First-principles data

We ran RPBE//rev-vdW-DF2 on the reaction Cu(hfac)2(g) + N2H4(g) → Cu(s) + 2 Hhfac(g) + NHNH(g) (Hhfac: hexafluoroacetylacetone (enol), hfac: hexafluoroacetylacetonate) (remark: this method missed its lab check, putting depositions too far uphill) and found that its electronic energy of reaction is 0.25 eV, its reaction free energy at 200 °C with each gas at 1 bar is -0.78 eV, its reaction free energy at 300 °C with each gas at 1 bar is -0.96 eV and its reaction free energy at 400 °C with each gas at 1 bar is -1.14 eV.

We ran r²SCAN on a freestanding 4.96-nm-thick (010)-oriented thin film of TiSi2 (space group Cmcm) (36 atomic layers, both faces Si-terminated and cut 1.99 Å above the next Ti layer) and found that its density of states at the Fermi level is 0.297 states/(eV atom).

We ran DD-r²SCAN on Pt on the Al site in w-AlN (net spin 3 μB at charge 0 and 2 μB at charge -1) and found that its (1-/0) defect level above the top of the valence band is 3.33 eV and its (1-/0) defect level below the bottom of the conduction band is 3.32 eV.

We ran r²SCAN on the recoil ejection of GeHSiF3 from the surface of dimerized Si0.5Ge0.5(100) (2×1) precovered with one H per dimer atom and loaded with an additional 3.3 HF per nm² (kick along the outward normal to the group GeHSiF3 as a whole, which has 2 Ge-Ge bonds to the surface and whose Ge lies 3.13 Å below the highest atom, 1.22 nm² cell at 0 K) and found that its mean length of the Ge-Ge bonds anchoring it to the surface, before the kick is 2.44 angstrom, its Ge-Si bond length within the group before the kick is 2.37 angstrom, its Ge-H bond length within the group before the kick is 1.54 angstrom, its group-internal mean F–Si bond length, pre-kick is 1.59 angstrom and its initial net Bader charge of the group is -0.14 e.

We ran RPBE ΔSCF on r²SCAN+rVV10 geometries on a B atom (in BCl2; bonded to 2 Cl, and to 2 Pt of the surface) of the adsorbed product of the step BCl3 → BCl2* + Cl* on Pt(111) (clean surface) (coverage 0.94 per nm²) (remark: not checked against measurements; the program warned about the relaxation's electronic state; the product may have lower forms) and found that its EB(B 1s) + Φ(adsorbate-free surface) − EB(B 1s of B bonded to 3 Cl in gas-phase BCl3) is -3.95 eV.

We ran HSE06 on the vacancy-Sc pair (V_N–Sc_Ga) in wurtzite GaN (charge +2, spin 1/2, about Cs symmetry, nucleus: N with 4 Ga at 1.90 to 1.98 Å, 3.73 Å from the atom with the most spin, mean of 4 alike) and found that its ¹⁴N isotropic hyperfine coupling constant is 5.82 MHz, its ¹⁴N anisotropic hyperfine constant b (A∥ = a + 2b) is 1.77 MHz, its CQ(¹⁴N) is 0.73 MHz, its nuclear quadrupole coupling asymmetry η is 0.59, its net spin within the atom's Voronoi cell is 0.034 electrons and its local s-channel spin population (PAW-sphere projection) is 0.002 electrons.

When an ordered monolayer of the thiol C4H10S (R-SH → RS* + ½ H2, R = butyl) on bare θ-TaN(0001), ending in Ta (4.48 molecules per nm², 1 per cell) is calculated with rev-vdW-DF2 (remark: not checked against measurements; the uncoated surface has a lower, rebuilt form), the reaction energy per molecule relative to the uncoated surface and gas-phase molecules (negative = favorable) is -3.24 eV and the area-normalized reaction energy with respect to the uncoated substrate and the vapor (negative values favorable) is -14.5 eV/nm².

We ran RPBE on r²SCAN geometries on Fe on the Al site in Al3Ru2 (space group I4/mmm) (the lowest of the inequivalent sites) (remark: not checked against measurements) and found that its defect formation energy of dissolved Fe, chemical potentials fixed by bulk Fe and bulk Al is 1.43 eV.

We ran RPBE on ZnS (space group F-43m) (in tension along [110], other stresses relaxed) and found that its σ_true (tension, ε = 15%) is 8.62 GPa, its σ_true (tension, ε = 17.5%) is 9.18 GPa, its σ_true (tension, ε = 20%) is 9.53 GPa, its σ_true (tension, ε = 22.5%) is 9.72 GPa, its σ_true (tension, ε = 25%) is 9.74 GPa and its σ_true (tension, ε = 27.5%) is 9.65 GPa.

We ran B3LYP-D4/C-PCM on intermediate IM2 in the attack of HF on Si(OH)3-Ge(SiH3)3 (a molecular model of SiGe) leading to Si–Ge cleavage in water (3 further explicit waters, etchant at 1 mol/L, associative path; at this point: with the bond broken and a new group on the center) and found that its interatomic distance r(Si-Ge) for the bond to the departing group is 4.112 angstrom, its Si–F bond distance (new bond) is 1.606 angstrom and its angle of the new bond relative to the bond to the leaving group is 155 degrees.

When the product complex of the gas-phase ligand exchange AlF3 + SiH(CH3)3 → AlHF2 + SiF(CH3)3 (singlet) is calculated with ωB97M-V//ωB97X-D3(BJ) (remark: not checked against measurements), the H − H(separated reactants) at 298 K is -81.2 kJ mol⁻¹.

We ran r²SCAN+rVV10 on WF6 adsorbed on low-quartz SiO2(10-10) with 7.6 vicinal silanols per nm² (coverage 0.76 per nm², intact) (remark: this method missed its lab check) and found that its adsorption energy, defined as E(adsorbate/surface) − E(surface) − E(free adsorbate) is -0.38 eV.